Computed values

a-MoO3 with 4.1 OH/nm² (Mo native oxide model), reaction SiMe2(NMe2)2 → SiC6H18N2(H)* (in which the surface's O-H bond parts, with what it took from the surface in brackets; SiMe2(NMe2)2 = bis(dimethylamino)dimethylsilane), 1.46 nm² cell, gas at 10 Pa by transition-state theory on HSE06-D3(BJ)//r2SCAN+rVV10 (remark: r2SCAN+rVV10 missed its lab check on sticking probabilities; an electron probably moves on adsorption; no saddle was found; one patch of a glass that a learned potential made; the adsorbed molecule is an ion) -> log10 of the site-normalised forward rate (s⁻¹) at 250 °C, reverse step neglected 4.3
amorphous SiO2 with 4.1 Si-CH3 per nm², C atom (in a molecule with no bond to the surface; bonded to 3 H and C) of intact adsorbed Si(nPr)(OMe)3, coverage 0.69 per nm² by PBEsol ΔSCF on r2SCAN+rVV10 geometries (remark: not checked against measurements; one small patch, and a learned potential made the glass) -> core-level C 1s binding-energy shift (relative to C bonded to 3 H and C in gaseous Si(nPr)(OMe)3) -1.01 eV
reaction [Co(H2O)6]²⁺(aq) + I⁻(aq) ⇌ [CoI(H2O)5]⁺(aq) + H2O by r2SCAN-D4/SMD//B3LYP-D4 with no outer waters (remark: the same calculation in ωB97M-V/SMD missed its lab check; the method's mean absolute error on like measurements is 8.8 log units) -> base-10 logarithm of the binding constant K at 25 °C 3.7
single O2 molecule in an interstitial position in amorphous InGaZnO4, at a site beside a void where it rests at charge 0 as a triplet O2 molecule, with O bonded to In at 2.63 Å, and O bonded to no metal by HISS (remark: a learned potential made the glass; not checked against measurements, and a related check on crystals missed; one site in one model) -> (0/-2) transition level below the conduction band 0.72 eV, (0/-1) acceptor level below the conduction band 0.62 eV, (-1/-2) double acceptor level below the conduction band 0.81 eV
monoclinic HfO2 [P21/c], vacancy of O, charge -2, spin 1, on the O site with 4 Hf at a mean 2.20 Å, about C1 symmetry, nucleus: O with 4 Hf at 2.11 to 2.25 Å, 4.53 Å from the atom with the most spin by DD-PBE0 on HSE06 geometries (remark: the ground state is unsure) -> isotropic ¹⁷O hyperfine constant A_iso -2.10 MHz, anisotropic part b of the ¹⁷O hyperfine interaction (A∥ = a_iso + 2b) -1.66 MHz, e²qQ/h for ¹⁷O 0.45 MHz, N↑ − N↓ in the atom's Voronoi cell 0.044 electrons
polar Pca2₁ phase of HfO2 with 3.12 cat.% Sr and compensating vacancies on 1.56% of O sites, (111) film at +3% biaxial strain, one quasi-random Hf31SrO63 cell, single domain, axis 1 the long one and 3 along the polarization as counted from fluorite by r2SCAN meta-GGA (remark: not checked against measurements) -> elastic constant C44 72 GPa, elastic constant C55 18 GPa, elastic constant C66 83 GPa
Sn-doped stepped Rh(211) (one substitutional dopant in the top plane) by BEEF-vdW on rescaled rev-vdW-DF2 geometries (remark: the same calculation in rev-vdW-DF2 missed its lab check on pure metals) -> E_f(Sn_Rh) with μ_Sn from solid α-Sn and μ_Rh from solid Rh -2.30 eV, energy of the impurity at this site relative to the same kind of site 4.5 Å deep (negative means more stable here) -1.81 eV
gas-phase dissociative electron attachment e⁻ + HfCl3(OEt) → HfCl3⁻ + OEt by r2SCAN-D4//ωB97X-D3(BJ) (remark: not checked against measurements; a structure keeps a stray imaginary mode) -> thermochemical threshold at 0 K 4.08 eV
Ni12P5 [I4/m] by rev-vdW-DF2 (remark: not checked against measurements; has imaginary modes) -> enthalpy of formation at 298 K from solid Ni and black phosphorus (harmonic approximation) -0.476 eV per atom
gaseous WO2I⁻, singlet, anion of: iododioxotungsten by PBE0-D3(BJ)//ωB97X-D3(BJ) -> S–T gap E_triplet − E_singlet (without ZPVE) 0.13 eV
a free-standing (100) film of 2 cation layers cut from polar orthorhombic (Pca21) ZrO2, polar axis c, bare by r2SCAN+rVV10 (remark: not checked against measurements) -> energy of the parent bulk crystal relative to the bulk monoclinic (P21/c) phase 34.8 meV per cation
hydroxyl-terminated α-Al2O3(0001) at a bridging OH coverage of 15.3 nm⁻², Cl atom (in ClHf; bonded to Hf) of the adsorbed product of the step O-H* + (O)2HfCl2* → (O)3HfCl* + HCl (earlier: HfCl4 binds at O-H and loses Cl as HCl, then the grafted group loses Cl as HCl to another O-H), coverage 0.73 per nm² by r2SCAN ΔSCF on r2SCAN+rVV10 geometries (remark: its lab check passed, but had no case like this; the product may have lower forms) -> binding energy E_b of the chlorine 2p3/2 level with respect to the vacuum level of the surface without adsorbates (calibrated to one measured line) 203.02 eV
Si-I, interstitial hafnium, charge +2, spin 1, about C3v symmetry, nucleus: Si with 4 Si at 2.33 to 2.36 Å, 4.85 Å from the atom with the most spin, mean of 3 alike by DD-PBE0 on HSE06 geometries (remark: the ground state is unsure) -> N↑ − N↓ in the atom's Voronoi cell 0.013 electrons
bare Ru(0001), methoxo(methyl)bis(methylcyclopentadienyl)hafnium adsorbed on a full inhibitor layer of butanal (bound by butanal → C4H7O* + ½ H2; 3.8 per nm²), less one molecule per cell,, 1.57 nm² cell, gas at 10 Pa by transition-state theory on optB88-vdW//r2SCAN+rVV10 (remark: not checked against measurements; with estimated vibrations) -> common logarithm of the fraction of sites occupied by the intact molecule at equilibrium at 250 °C, disregarding reactions -3.5
wurtzite AlN with As replacing N at the 180° domain wall on (11-20), the armchair inversion boundary, charge 0, one defect per 107 Å² of wall, wall moving held flat by r2SCAN on r2SCAN+rVV10 geometries (remark: not checked against measurements) -> barrier to the wall stepping through the defect in the more favorable direction 1.810 eV, E_b (wall step through the defect, harder direction) 1.810 eV, overall barrier to wall passage through the defect, lower-barrier direction 2.254 eV, highest overall energy barrier for domain-wall motion past the defect in the harder direction 2.254 eV, energy barrier for moving the defect-free domain wall over the same wall area 2.048 eV
NiCl2* dissociation to NiCl* + Cl* on the NiAl(110) surface exposing both Al and Ni by optB88-vdW//rev-vdW-DF2 (remark: this method puts whole depositions too far uphill) -> reaction energy with each species adsorbed separately 0.15 eV
S solute at the fcc Ir Σ3 (111)[1-10] STGB (coherent twin), 1.3 solute atoms per nm² by DFT (PBEsol) (remark: the same calculation in r2SCAN missed its lab check) -> energy change on moving the solute from its most stable bulk Ir site to the most stable segregation site (negative if bound) -0.21 eV
amorphous phase of In-Ga-Zn-O with 1:1:2 cation stoichiometry, O atom (neighbours Zn at 1.94 Å (which has 4 O), Zn at 2.10 Å (5 O), In at 2.18 Å (5 O), In at 2.30 Å (6 O)), defect-free, quenched sample 3, 1 eV broadening, energy scale calibrated to ZnO's measured peak by r2SCAN with half a core hole (remark: not checked against measurements; a learned potential made the glass) -> σ_peak (O K-edge absorption, 1st of 2 peaks) 0.87 Mb, O K-edge XAS peak cross-section (peak 2 of 2) 1.38 Mb
cubic W [No. 229], free-standing 1.65 nm diameter [111] nanowire, 37 atoms per repeat by r2SCAN meta-GGA -> N_broken/N_bulk for bonds no longer than 3.3 Å in the ideal cut 16 %, fraction of atoms with CN < CN_bulk in the ideal bulk-truncated structure 49 %
the gas-phase dissociative electron attachment e⁻ + tBuNHNH2 → (CH3)2CNHNH2 + CH3⁻, parent molecule: tert-butylhydrazine by PBE0-D3(BJ)//ωB97X-D3(BJ) (remark: not checked against measurements) -> thermochemical threshold at 0 K 3.31 eV
gaseous Ir(iPr-fmd)3, iPr-fmd: N,N'-diisopropylformamidinato by ωB97M-V//PBE0-D3(BJ) -> electronic ground-state spin multiplicity 1
the (314) twin boundary in C11b MoSi2 by LAK + Landauer transport (remark: the same calculation in r2SCAN missed its lab check on pure metals' clean boundaries; sensitive to the cell, as the crystal has few channels) -> resistance-area product 14.8 fΩ m², mean electron reflectivity 63.0 %, areal Landauer conductance 0.04270 ×10¹⁵ S/m²
β-Si3N4(0001) with 6.0 NH2 and 6.0 NH per nm², Si atom (bonded to 4 Cl, and to N of the surface) of intact adsorbed SiCl4, coverage 0.67 per nm² by HSE06 ΔSCF on r2SCAN+rVV10 geometries (remark: its lab check passed, but had no case like this) -> binding energy E_b of the silicon 2p3/2 level with respect to the vacuum level of the surface without adsorbates (calibrated to one measured line) 107.43 eV, Si 2p3/2 chemical shift referenced to the substrate's own Si 2p3/2 line 2.75 eV
amorphous phase of In-Ga-Zn-O with 2:1:2 cation stoichiometry, Ga atom (neighbours O at 1.85, 1.85, 1.86 and 1.92 Å; nearest metal Zn at 3.03 Å; 2.94 Å from the defect) at interstitial H (charge 0; as H on metal; nearest metals Zn at 1.7 Å, Zn at 2.8 Å, Ga at 2.9 Å, In at 3.2 Å and In at 3.3 Å) by LAK on r2SCAN geometries (remark: a learned potential made the glass; the structure isn't a minimum in HSE06; the isotropic part lacks core polarization; this form is never the stable one in HSE06) -> Ga-69 isotropic HFCC -21.4 MHz, gallium-69 principal hyperfine value of least magnitude -20.4 MHz, gallium-69 principal hyperfine parameter A of intermediate magnitude -21.4 MHz, gallium-69 principal hyperfine parameter A of largest magnitude -22.3 MHz